In3SbTe2 (space group Immm) by Eliashberg theory (on r²SCAN's linear response, with PBEsol's spin-orbit correction) => product of λ and the phonons' mean square energy in r2SCAN, with any correction for spin-orbit coupling 51 meV², logarithmic mean energy of the phonons that couple 9.6 meV
TiZn2Ge (space group P4/mmm) by DFT-r2SCAN => product of λ and the phonons' mean square energy in r2SCAN, with any correction for spin-orbit coupling 124 meV², logarithmic mean energy of the phonons that couple 21.4 meV
TiAl2 (space group I41/amd) by DFT-r2SCAN => product of λ and the phonons' mean square energy in r2SCAN, with any correction for spin-orbit coupling 168 meV², logarithmic mean energy of the phonons that couple 28.6 meV
cubic perovskite NbBaO3 (space group Pm-3m, no. 221) by DFT-r2SCAN => product of λ and the phonons' mean square energy in r2SCAN, with any correction for spin-orbit coupling 474 meV², logarithmic mean energy of the phonons that couple 38.2 meV
fluorite-type Al2Pt by Eliashberg theory (on r²SCAN's linear response, with PBEsol's spin-orbit correction) => product of λ and the phonons' mean square energy in r2SCAN, with any correction for spin-orbit coupling 256 meV², logarithmic mean energy of the phonons that couple in r2SCAN, with any correction for spin-orbit coupling 16.4 meV
Co2ScSi2 (space group I4/mmm, no. 139) by DFT-r2SCAN => product of λ and the phonons' mean square energy in r2SCAN, with any correction for spin-orbit coupling 210 meV², logarithmic mean energy of the phonons that couple in r2SCAN, with any correction for spin-orbit coupling 26.9 meV
AlBe4Ni (space group F-43m, no. 216) by DFT-r2SCAN => product of λ and the phonons' mean square energy in r2SCAN, with any correction for spin-orbit coupling 774 meV², logarithmic mean energy of the phonons that couple in r2SCAN, with any correction for spin-orbit coupling 44.2 meV
Pt2KGe2 (space group C2/c, no. 15) by Eliashberg theory (on r²SCAN's linear response, with PBEsol's spin-orbit correction) => product of λ and the phonons' mean square energy in r2SCAN, with any correction for spin-orbit coupling 87 meV², logarithmic mean energy of the phonons that couple 9.7 meV